First-principles data

Nb2NiSe2S4 in C2/m; r²SCAN+rVV10; mean onsite force constant of the nickel atoms 188 N/m; mean onsite force constant of the niobium atoms 275 N/m; mean onsite force constant of the selenium atoms 145 N/m; mean onsite force constant of the sulfur atoms 158 N/m
rhombohedral BaFe₂O(BO₃)₂ in #155; r²SCAN+U and HSE06; frequency of the most intense IR-active phonon 1227 cm^-1; IR intensity of the most intense mode 7477 km/mol; total IR intensity 11394 km/mol; frequency of the highest polar LO mode 1369 cm^-1
orthorhombic NiMnO₂(OH) in #36, at 300 K; r²SCAN+U; a-axis lattice thermal conductivity of a single 100 nm grain 25 W m-1 K-1; κ_L ∥ b (within one 100 nm grain) 5.0 W m-1 K-1; lattice thermal conductivity along the c axis within a single 100 nm grain 8.3 W m-1 K-1
monoclinic Mg₂Nb₂O₇ in #12, p-type carriers; HSE06 with spin–orbit coupling; highest power factor normalised by the relaxation time at 300 K 8.2 ×10¹⁰ W/(m K² s); highest power factor normalised by the relaxation time at 600 K 19 ×10¹⁰ W/(m K² s); highest power factor normalised by the relaxation time at 900 K 24 ×10¹⁰ W/(m K² s)
trigonal Ba₃CaBi₂O₉ in #164, electrons in the conduction band; r²SCAN with spin–orbit coupling (remark: The undoped crystal's own electrons and holes change the coefficient by 10 μV/K or more up to 10¹⁸ per cm³ at 600 K and up to 10¹⁹ at 900 K, and the second set's often at heavier doping and lower temperature too. Those values hang on the gap, and on giving electrons and holes the same relaxation time. r2SCAN usually makes a gap too narrow. HSE06 gives these bands a gap of 1.38 eV); 900 K Seebeck coefficient when doped to 1e+18 carriers per cubic centimeter -233 uV/K; 900 K Seebeck coefficient when doped to 1e+19 carriers per cubic centimeter -231 uV/K; 900 K Seebeck coefficient when doped to 1e+20 carriers per cubic centimeter -107 uV/K
breyite (CaSiO3) in P-1, electrons; r²SCAN with spin–orbit coupling; highest power factor normalised by the relaxation time at 300 K 2.9 ×10¹⁰ W/(m K² s); highest power factor normalised by the relaxation time at 600 K 8.0 ×10¹⁰ W/(m K² s); highest power factor normalised by the relaxation time at 900 K 14 ×10¹⁰ W/(m K² s)
orthorhombic dimolybdenum carbide in #60; DFT-r2SCAN; average linear thermal expansion coefficient at 100 K 2.6 ×10⁻⁶ K⁻¹; average linear thermal expansion coefficient at 200 K 4.3 ×10⁻⁶ K⁻¹; average linear thermal expansion coefficient at 300 K 5.2 ×10⁻⁶ K⁻¹; average linear thermal expansion coefficient at 400 K 5.7 ×10⁻⁶ K⁻¹; average linear thermal expansion coefficient at 500 K 6.0 ×10⁻⁶ K⁻¹; average linear thermal expansion coefficient at 700 K 6.3 ×10⁻⁶ K⁻¹; vs measured: linear thermal expansion coefficient = 7.8 10⁻⁶/K (β, orthorhombic)
rhombohedral Ca₃SF₃ in #148; DFT-r2SCAN; single-axis rms displacement u_rms (Ca, 0 K) 0.050 Å; single-axis rms displacement u_rms (S, 0 K) 0.051 Å; single-axis rms displacement u_rms (F, 0 K) 0.064 Å
Bi2Ti2O7 in C2/m, electrons; r²SCAN with spin–orbit coupling; maximum PF/τ at 300 K with a Seebeck coefficient of at least 100 μV/K in magnitude 6.3 ×10¹⁰ W/(m K² s)
tetragonal CrZrTaO₆ in #102, at 600 K; r²SCAN+U; 50% quantile of the κ_L-weighted phonon frequency distribution for a 100 nm grain size 86 cm^-1; 90% quantile of the κ_L-weighted phonon frequency distribution for a 100 nm grain size 277 cm^-1
trigonal rubidium hexafluoroplatinate(IV) in #164, electrons in the conduction band; HSE06 with spin–orbit coupling (remark: The electrons are so heavy that they may hop rather than move in bands, which the calculation assumes); 900 K Seebeck coefficient when doped to 1e+18 carriers per cubic centimeter -841 uV/K; 900 K Seebeck coefficient when doped to 1e+19 carriers per cubic centimeter -643 uV/K; 900 K Seebeck coefficient when doped to 1e+20 carriers per cubic centimeter -444 uV/K; 900 K Seebeck coefficient when doped to 1e+21 carriers per cubic centimeter -243 uV/K
monoclinic AgZn₃(CO₃)₄ in #5; r²SCAN and HSE06 (remark: signs depend on the cell's orientation); piezoelectric matrix element d14 (strain-charge form) -0.3 pC/N; piezoelectric matrix element d16 (strain-charge form) 2.2 pC/N; piezoelectric matrix element d21 (strain-charge form) 0.1 pC/N; piezoelectric matrix element d22 (strain-charge form) -0.8 pC/N; piezoelectric matrix element d23 (strain-charge form) 2.0 pC/N; piezoelectric matrix element d25 (strain-charge form) -0.9 pC/N
Sn2P2S6 in R-3; r²SCAN and r²SCAN+rVV10; frequency of the highest polar LO mode 588 cm^-1
orthorhombic CsGdCdSe₃ in #63; r²SCAN+rVV10 (remark: without LO-TO splitting); highest phonon wavenumber at q = 0 (without LO–TO splitting) 209 cm^-1
1T-zirconium diselenide in #164; r²SCAN and r²SCAN+rVV10; ε_s 40
monoclinic La₂MnGaO₆ in #14; r²SCAN+U and HSE06; frequency of the most intense IR-active phonon 368 cm^-1; IR intensity of the most intense mode 1137 km/mol; total IR intensity 9407 km/mol; frequency of the highest polar LO mode 695 cm^-1